First-principles data

* triclinic Si₃CCl₈ (P-1): r2SCAN+rVV10 electron DOS effective mass 2.2 m₀, conduction-band effective DOS at 300 K 8.5e+19 cm⁻³, E_CB2 − E_CB1 0.84 eV, hole effective mass 9.2 m₀, hole density-of-states effective mass 10 m₀, N_v at 300 K 7.9e+20 cm⁻³
* triclinic C₁₄H₂₀Co₃N₂₂O₁₀ (P-1): r2SCAN+rVV10 electron DOS effective mass 9.6 m₀, conduction-band effective DOS at 300 K 7.5e+20 cm⁻³, energy of the next same-spin conduction band above the lowest conduction band 0.02 eV, spin splitting between the conduction band edges 0.93 eV, hole density-of-states effective mass 11 m₀, N_v at 300 K 9.6e+20 cm⁻³
* rhombohedral BiMgSc₂O₆ (R3): r2SCAN electron DOS effective mass 10 m₀, conduction-band effective DOS at 300 K 8.1e+20 cm⁻³, energy of the next same-spin conduction band above the lowest conduction band 3.46 eV, hole effective mass 11 m₀, hole density-of-states effective mass 22 m₀, N_v at 300 K 2.7e+21 cm⁻³
* tetragonal NaMg₂InSe₄ (I-42m): r2SCAN+rVV10 electron DOS effective mass 0.24 m₀, conduction-band effective DOS at 300 K 2.9e+18 cm⁻³, E_CB2 − E_CB1 1.25 eV, hole effective mass 1.8 m₀, hole density-of-states effective mass 5.2 m₀, N_v at 300 K 3e+20 cm⁻³
* monoclinic Tl₂CrHf₂S₆ (C2/m): r2SCAN electron DOS effective mass 1.9 m₀, conduction-band effective DOS at 300 K 6.4e+19 cm⁻³, energy of the next same-spin conduction band above the lowest conduction band 0.12 eV, hole effective mass 1.9 m₀, hole density-of-states effective mass 3.4 m₀, N_v at 300 K 1.6e+20 cm⁻³
* orthorhombic RbCuUTe₃ (Cmcm): r2SCAN+rVV10 electron DOS effective mass 3.9 m₀, conduction-band effective DOS at 300 K 1.9e+20 cm⁻³, energy of the next same-spin conduction band above the lowest conduction band 0.12 eV, hole effective mass 3.0 m₀, hole density-of-states effective mass 6.3 m₀, N_v at 300 K 3.9e+20 cm⁻³
* triclinic C₂₆H₂₀B₂F₈N₈Pd (P-1): r2SCAN+rVV10 electron DOS effective mass 12 m₀, conduction-band effective DOS at 300 K 1.1e+21 cm⁻³, E_CB2 − E_CB1 0.00 eV, hole effective mass 2.3 m₀, hole density-of-states effective mass 3.3 m₀, N_v at 300 K 1.5e+20 cm⁻³
* triclinic C₁₈H₁₄FNO₂ (P-1): r2SCAN+rVV10 electron DOS effective mass 8.6 m₀, conduction-band effective DOS at 300 K 6.3e+20 cm⁻³, E_CB2 − E_CB1 0.05 eV, hole effective mass 5.0 m₀, hole density-of-states effective mass 5.9 m₀, N_v at 300 K 3.6e+20 cm⁻³
* HgGaAlS4 (I-4): r2SCAN electron DOS effective mass 0.24 m₀, conduction-band effective DOS at 300 K 3e+18 cm⁻³, E_CB2 − E_CB1 1.86 eV, hole effective mass 1.8 m₀, hole density-of-states effective mass 6.0 m₀, N_v at 300 K 3.7e+20 cm⁻³
* tetragonal SrBiS₂F (P4/nmm): r2SCAN+rVV10 electron DOS effective mass 1.2 m₀, conduction-band effective DOS at 300 K 3.2e+19 cm⁻³, E_CB2 − E_CB1 0.00 eV, hole effective mass 0.25 m₀, hole density-of-states effective mass 1.3 m₀, N_v at 300 K 3.9e+19 cm⁻³
* trigonal KTb(SeO₄)₂ (P-3): r2SCAN electron DOS effective mass 0.60 m₀, conduction-band effective DOS at 300 K 1.2e+19 cm⁻³, E_CB2 − E_CB1 1.31 eV, hole effective mass 11 m₀, hole density-of-states effective mass 17 m₀, N_v at 300 K 1.7e+21 cm⁻³
* cubic Sr₂GdUO₆ (Fm-3m): r2SCAN+U electron DOS effective mass 0.33 m₀, conduction-band effective DOS at 300 K 4.7e+18 cm⁻³, energy of the next same-spin conduction band above the lowest conduction band 0.48 eV, spin splitting between the conduction band edges 0.05 eV, hole density-of-states effective mass 34 m₀, N_v at 300 K 5e+21 cm⁻³
* Rb2Y2HfSe6 (C2/m): r2SCAN+rVV10 electron DOS effective mass 0.96 m₀, conduction-band effective DOS at 300 K 2.4e+19 cm⁻³, E_CB2 − E_CB1 0.30 eV, hole effective mass 0.69 m₀, hole density-of-states effective mass 1.5 m₀, N_v at 300 K 4.6e+19 cm⁻³
* trigonal Rb₃Pb₂SnCl₉ (P-3m1): r2SCAN+rVV10 electron DOS effective mass 0.77 m₀, conduction-band effective DOS at 300 K 1.7e+19 cm⁻³, E_CB2 − E_CB1 0.00 eV, hole effective mass 0.19 m₀, hole density-of-states effective mass 0.18 m₀, N_v at 300 K 1.9e+18 cm⁻³
* Ba2UPuO6 (I4/m): r2SCAN+U electron DOS effective mass 1.4 m₀, conduction-band effective DOS at 300 K 4.3e+19 cm⁻³, energy of the next same-spin conduction band above the lowest conduction band 0.00 eV, spin splitting between the conduction band edges 0.66 eV, hole density-of-states effective mass 32 m₀, N_v at 300 K 4.5e+21 cm⁻³
* monoclinic CsK₃Tl₂Br₆ (C2/m): r2SCAN+rVV10 electron DOS effective mass 0.80 m₀, conduction-band effective DOS at 300 K 1.8e+19 cm⁻³, E_CB2 − E_CB1 0.04 eV, hole effective mass 2.2 m₀, hole density-of-states effective mass 2.3 m₀, N_v at 300 K 8.7e+19 cm⁻³
* Cs3Ho3US8 (R-3m): r2SCAN+rVV10 electron DOS effective mass 6.4 m₀, conduction-band effective DOS at 300 K 4e+20 cm⁻³, energy of the next same-spin conduction band above the lowest conduction band 0.03 eV, hole effective mass 15 m₀, hole density-of-states effective mass 7.5 m₀, N_v at 300 K 5.2e+20 cm⁻³
* monoclinic Tl₂SrPuSe₄ (P2/m): r2SCAN+rVV10 electron DOS effective mass 15 m₀, conduction-band effective DOS at 300 K 1.5e+21 cm⁻³, energy of the next same-spin conduction band above the lowest conduction band 0.04 eV, hole effective mass 1.0 m₀, hole density-of-states effective mass 1.3 m₀, N_v at 300 K 3.6e+19 cm⁻³
* Fr2PbF6 (P-3m1): r2SCAN electron DOS effective mass 0.89 m₀, conduction-band effective DOS at 300 K 2.1e+19 cm⁻³, E_CB2 − E_CB1 4.69 eV, hole effective mass 14 m₀, hole density-of-states effective mass 19 m₀, N_v at 300 K 2.1e+21 cm⁻³
* trigonal CaAgCuF₆ (P-31c): r2SCAN electron DOS effective mass 6.9 m₀, conduction-band effective DOS at 300 K 4.6e+20 cm⁻³, energy of the next same-spin conduction band above the lowest conduction band 0.18 eV, hole effective mass 3.8 m₀, hole density-of-states effective mass 5.2 m₀, N_v at 300 K 3e+20 cm⁻³
* orthorhombic Sr₅MnFe₄O₁₀ (Fmmm): r2SCAN+U electron DOS effective mass 0.31 m₀, conduction-band effective DOS at 300 K 4.3e+18 cm⁻³, energy of the next same-spin conduction band above the lowest conduction band 0.16 eV, spin splitting between the conduction band edges 0.04 eV, hole effective mass 1.2 m₀, hole density-of-states effective mass 3.8 m₀
* hexagonal Mn₄SiO₇ (P6₃): r2SCAN+U electron DOS effective mass 21 m₀, conduction-band effective DOS at 300 K 2.4e+21 cm⁻³, energy of the next same-spin conduction band above the lowest conduction band 0.00 eV, hole effective mass 6.7 m₀, hole density-of-states effective mass 14 m₀, N_v at 300 K 1.3e+21 cm⁻³
* tetragonal Ba₂AlO₃F (P4/nmm): r2SCAN electron DOS effective mass 0.62 m₀, conduction-band effective DOS at 300 K 1.2e+19 cm⁻³, E_CB2 − E_CB1 0.43 eV, hole effective mass 1.5 m₀, hole density-of-states effective mass 3.2 m₀, N_v at 300 K 1.4e+20 cm⁻³
* monoclinic RbK₂Na₃Br₆ (C2/m): r2SCAN+rVV10 electron DOS effective mass 0.36 m₀, conduction-band effective DOS at 300 K 5.3e+18 cm⁻³, E_CB2 − E_CB1 1.45 eV, hole effective mass 3.4 m₀, hole density-of-states effective mass 4.8 m₀, N_v at 300 K 2.6e+20 cm⁻³
* monoclinic TlGaBr₄ (P2₁/c): r2SCAN+rVV10 electron DOS effective mass 2.1 m₀, conduction-band effective DOS at 300 K 7.7e+19 cm⁻³, E_CB2 − E_CB1 0.03 eV, hole effective mass 3.9 m₀, hole density-of-states effective mass 3.7 m₀, N_v at 300 K 1.8e+20 cm⁻³
* cubic Mg₃PN (Pm-3m): r2SCAN electron DOS effective mass 0.71 m₀, conduction-band effective DOS at 300 K 1.5e+19 cm⁻³, E_CB2 − E_CB1 0.00 eV, hole effective mass 0.69 m₀, hole density-of-states effective mass 1.4 m₀, N_v at 300 K 4.1e+19 cm⁻³
* tetragonal K₄CdV₅O₁₅Cl (P4): r2SCAN electron DOS effective mass 10 m₀, conduction-band effective DOS at 300 K 8.1e+20 cm⁻³, E_CB2 − E_CB1 1.02 eV, hole effective mass 4.9 m₀, hole density-of-states effective mass 9.2 m₀, N_v at 300 K 7e+20 cm⁻³
* monoclinic NaH₃ (C2/m): r2SCAN+rVV10 electron DOS effective mass 1.1 m₀, conduction-band effective DOS at 300 K 2.9e+19 cm⁻³, E_CB2 − E_CB1 1.07 eV, hole effective mass 1.6 m₀, hole density-of-states effective mass 3.5 m₀, N_v at 300 K 1.6e+20 cm⁻³
* triclinic Tb₂Co(SO₄)₂(TeO₃)₂ (P-1): r2SCAN+U electron DOS effective mass 11 m₀, conduction-band effective DOS at 300 K 9.3e+20 cm⁻³, energy of the next same-spin conduction band above the lowest conduction band 0.32 eV, spin splitting between the conduction band edges 0.37 eV, hole effective mass 12 m₀, hole density-of-states effective mass 7.1 m₀
* Ca10(O2)(PO4)6 (P-3): r2SCAN electron DOS effective mass 2.5 m₀, conduction-band effective DOS at 300 K 1e+20 cm⁻³, E_CB2 − E_CB1 2.19 eV, hole density-of-states effective mass 25 m₀, N_v at 300 K 3.2e+21 cm⁻³, ΔE(VB1–VB2) 0.00 eV
* LaYS3 (P21/m): r2SCAN+rVV10 electron DOS effective mass 0.61 m₀, conduction-band effective DOS at 300 K 1.2e+19 cm⁻³, E_CB2 − E_CB1 0.77 eV, hole effective mass 0.84 m₀, hole density-of-states effective mass 1.6 m₀, N_v at 300 K 5e+19 cm⁻³
* orthorhombic Sr₂NbN₃ (Cmc2₁): r2SCAN electron DOS effective mass 1.1 m₀, conduction-band effective DOS at 300 K 3e+19 cm⁻³, E_CB2 − E_CB1 0.09 eV, hole effective mass 4.6 m₀, hole density-of-states effective mass 5.4 m₀, N_v at 300 K 3.1e+20 cm⁻³